Computed values

Heusler MgNi2In (Fm-3m) by PBEsol → magnetization M 0.00 μB/atom
FeCo (Fd-3m) by r²SCAN → magnetization M 2.34 μB/atom [measured: FeCo (CuZn type, Pm-3m): saturation moment per atom 2.35 μB (0 K, ordered state)]
Bi5Fe2O12 (C2/m) by r²SCAN+U (remark: the magnetic order is undecided) → magnetization M 0.47 μB/atom
SrV2H6 (P6/mmm) by r²SCAN → magnetization M 0.00 μB/atom
Cd5TeS4 (P3m1) by r²SCAN+rVV10 → magnetization M 0.00 μB/atom
Mg2RuH6 (Fm-3m) by r²SCAN → magnetization M 0.00 μB/atom
LaNi2P2 (I4/mmm) by PBEsol → magnetization M 0.00 μB/atom
barium digermanate (Cmce) by r²SCAN+rVV10 → magnetization M 0.00 μB/atom
LaMg5Hg2 (Immm) by r²SCAN → magnetization M 0.00 μB/atom
BaW2O6 (C2/m) by HSE06 → magnetization M 0.00 μB/atom
Cr5B2P (I4/mcm) by r²SCAN (remark: the magnetic order is undecided) → magnetization M 0.51 μB/atom
gamma-titanium monohydride (P42/mmc) by r²SCAN → magnetization M 0.00 μB/atom